First-principles data

Q: What does r²SCAN give for the Sc6Zr2N(100) surface (C2/c)?
A: The surface energy is 1.37 J/m2.

Task: estimate the r²SCAN result for the pentalithium aluminate(010) surface (Pmmn).
Answer: surface energy 1.11 J/m2

Task: estimate the r2SCAN+rVV10 result for the CsTmS2(10-17) surface (R-3m).
Answer: surface energy 0.55 J/m2

Q: What does GGA-PBEsol give for the RuBe4(112) surface (Cmcm)?
A: The surface energy is 2.48 J/m2.

Q: What does r2SCAN+rVV10 give for the Ba3Zn2As4(20-1) surface (C2/m)?
A: The surface energy is 0.62 J/m2.

Task: estimate the r2SCAN+rVV10 result for the Pd3Ge2(110) surface (Cmcm).
Answer: surface energy 1.36 J/m2

Q: What does r²SCAN give for the Fe4CoB2P(112) surface (I4/mcm)?
A: The surface energy is 2.02 J/m2.

Task: estimate the r²SCAN result for the (110) surface of YCuSi2 (Cmcm).
Answer: surface energy 1.27 J/m2

Q: What does r2SCAN+rVV10 give for the CsLi2BS3(210) surface (Pnma)?
A: The surface energy is 0.34 J/m2.

Q: What does r²SCAN give for the (11-21) surface of Sc7P3 (P63mc)?
A: The surface energy is 1.39 J/m2.

Task: estimate the r²SCAN result for the Sr2LaAgF8(213) surface (I4/mmm).
Answer: surface energy 0.56 J/m2

Q: What does r²SCAN give for the Mn6FeCo(101) surface (P4/mmm)?
A: The surface energy is 2.14 J/m2.

Task: estimate the r2SCAN+rVV10 result for the CdIn4P4Se(11-20) surface (R3m).
Answer: surface energy 0.77 J/m2

Task: estimate the r²SCAN result for the La4O4Se3(101) surface (Amm2).
Answer: surface energy 0.67 J/m2

Task: estimate the r²SCAN result for the Sr4Zr3O10(001) surface (Pbca).
Answer: surface energy 0.78 J/m2

Q: What does r²SCAN give for the Sc2PbP(10-14) surface (R-3m)?
A: The surface energy is 0.82 J/m2.

Q: What does GGA-PBEsol give for the (001) surface of Sc4Zn (C2/m)?
A: The surface energy is 1.33 J/m2.

Task: estimate the r2SCAN+rVV10 result for the CsCl-type ScAl(211) surface.
Answer: surface energy 1.66 J/m2

Task: estimate the r²SCAN result for the Ti2TlC MAX phase(10-11) surface.
Answer: surface energy 1.89 J/m2

Q: What does r2SCAN+rVV10 give for the strontium yttrium niobate(331) surface (Fm-3m) (remark: perhaps lowered by a distortion)?
A: The surface energy is 1.63 J/m2.

Q: What does r²SCAN give for the Mg3MoO6(10-17) surface (R3)?
A: The surface energy is 1.12 J/m2.

Q: What does r²SCAN give for the HfFe6Ge6(11-20) surface (P6/mmm)?
A: The surface energy is 1.55 J/m2.

Q: What does r²SCAN give for the (100) face of Na2TiNbSi2O8(PO4) (Cc)?
A: The surface energy is 0.86 J/m2.

Task: estimate the r2SCAN+rVV10 result for the ordered Mg0.2Cd0.8O(132) surface (I-4).
Answer: surface energy 1.19 J/m2